Computed values

formula	system	method	remark	result
N vacancy near the interface of SiO2 on Si3N4 (model 2)	at a depth of 0.0 Å in amorphous Si₃N₄ from interface 1	r2SCAN meta-GGA	one site in one model; one charge is only metastable; the glass itself may hold the carrier; the defect moves or rebonds away from this site; its rebonding leaves an atom further out short of a bond; the same calculation in HSE06 missed its lab check	transition level above valence band of amorphous Si3N4 (+2/+1) -0.38 eV
N dangling bond (backed by two Si) near the interface of Si3N4 on GaN(1-100)	at a depth of 1.5 Å in amorphous Si₃N₄ from interface 1	HSE06 hybrid DFT	one site in one model; this method missed its lab check	transition level above valence band of amorphous Si3N4 (0/-1) 1.65 eV; transition level below conduction band of amorphous Si3N4 (0/-1) 2.80 eV